Calculated properties

crystal; symmetry; functional; result
CuNi2Sn; I-4m2; LDA (VWN); "electronic density of states near the Fermi level (within about 0.2 eV) 0.598 states/eV per atom; mean Fermi velocity ⟨vF⟩ 5.336 10⁵ m/s"
InSn7; I-42m; DFT-LDA; bulk modulus 56 GPa